Simulation summary

Calculations on Zr4YN4 (space group I4/m, #87) with the RPA on formation and cohesion (on r²SCAN's orbitals) yield a RPA atomization energy per atom of 6.89 eV per atom.
Calculations on OsZrGe (space group P-62m, #189) with the RPA on formation and cohesion (on r²SCAN's orbitals) yield a RPA atomization energy per atom of 6.83 eV per atom.